CdRuPdIn in No. 216, at the lattice parameters of MgRuPdIn by HSE06 hybrid DFT -> density of states within about 0.2 eV of the Fermi energy 0.334 states/eV per atom, ⟨v$_{F}$⟩ 6.624 10⁵ m/s
Sc$_{3}$NiAl$_{5}$ in No. 189 by DFT-LDA -> atomic volume 16.8 Å3/atom
TaRuPt$_{4}$ in No. 216 by HISS -> theoretical VBM–CBM gap 0.00 eV
Ba$_{2}$Cr$_{2}$OSe$_{2}$F$_{2}$ in No. 139 by HSE06 hybrid DFT (remark: not the ground state) -> formation energy per atom -2.45 eV atom⁻¹
MgCdH$_{2}$O$_{2}$F$_{2}$ in No. 6 by r2SCAN meta-GGA -> ε$_{s}$ 7.0
Ti$_{4}$Se$_{5}$ in No. 87 by GFN1-xTB (tight binding) -> c$_{44}$ 3.84 GPa, Poisson's ratio from the Hill-averaged bulk and shear moduli 0.394
SrMn2Sb2 in I4/mmm, at 0.5 GPa by r2SCAN meta-GGA -> maximum local spin moment 4.207 Bohr magnetons
CuPS$_{3}$ in No. 136 by r2SCAN+D4 -> lowest zone-center optical phonon frequency (negative if imaginary) 43.52 1/cm, relative permittivity ε$_{r}$ (electronic contribution, averaged over directions) 6.671, orientationally averaged refractive index in the long-wavelength limit 2.583
Al2BAs3 in Imm2, +0.5% biaxial strain in the (100) plane by PBEsol+D3 -> theoretical minimum direct band gap 0.854 eV
Al$_{3}$VO$_{4}$Cl$_{4}$ in No. 42, at the lattice parameters of Sc$_{3}$VO$_{4}$Cl$_{4}$ by HSE06+D3(BJ) -> maximum local spin moment 1.688 Bohr magnetons
luzonite-type In$_{0.75}$Ga$_{0.25}$As in No. 215 by DFT (PBEsol) -> atomic volume 26.7 Å3/atom
Mg$_{2}$CdZnO$_{4}$ in No. 121, biaxially strained by +2.4% in the (001) plane, cell otherwise fixed by DFT (PBEsol) -> E(ε) − E(0) 11.32 meV atom⁻¹, mean in-plane normal stress in the tension-positive convention 5.624 GPa
Pb$_{3}$SnS$_{4}$ in No. 166, +1.2% isotropic strain within the (0001) plane by HISS -> theoretical VBM–CBM gap 0.53 eV
InGaAl4N3P3 in Cm by r2SCAN meta-GGA -> d$_{min}$(In–first shell) 2.197 angstrom, maximum first-shell bond length around indium 2.515 angstrom
CsAlSe2 in Ama2 by DFT (PBEsol) -> relative permittivity ε$_{r}$ (electronic contribution, averaged over directions) 3.724, orientationally averaged refractive index in the long-wavelength limit 1.930
Mg2Zn3SeTe4 in R3m by r2SCAN+rVV10 (remark: doubtful: it includes the strain energy of another functional's geometry) -> formation energy per atom -0.80 eV atom⁻¹
AgCuSn in No. 9 by SG4 -> theoretical VBM–CBM gap 0.00 eV
Ta$_{3}$VC$_{2}$Si$_{2}$ in No. 6 by r2SCAN+D3(BJ) -> atomic volume 13.0 Å3/atom
MgPd$_{3}$Ni$_{2}$ in No. 164 by PBEsol+SOC -> magnetization M 0.23 μB/atom
MgRh$_{2}$Al in No. 123 by r2SCAN meta-GGA -> density 7.672 g/cm3, mean nearest-neighbour distance 2.597 angstrom, a-axis lattice constant 3.009 angstrom, unit-cell edge length c 6.144 angstrom, average distance from the Rh site to its 13 nearest neighbors 2.763 angstrom
TaCu2Al in P4/mmm, on the lattice of TaRh2Al by r2SCAN meta-GGA -> mean nearest-neighbour distance 2.624 angstrom, average distance from the Cu site to its 13 nearest neighbors 2.776 angstrom
Zn3CdIn2P2N8 in P1 by DFT (PBEsol) -> atomic volume 11.9 Å3/atom
Hf2TiSi6 in C222 by SevenNet-0 (machine-learned potential) -> bulk modulus 142 GPa
Lu$_{3}$InS in No. 221 by DFT (PBEsol) -> density of states within about 0.2 eV of the Fermi energy 0.440 states/eV per atom, Hill-averaged shear modulus G$_{H}$ 43.52 GPa, polycrystalline Young's modulus (Hill) 110.2 GPa, c$_{11}$ 200.9 GPa, c$_{12}$ 17.46 GPa, c$_{44}$ 25.06 GPa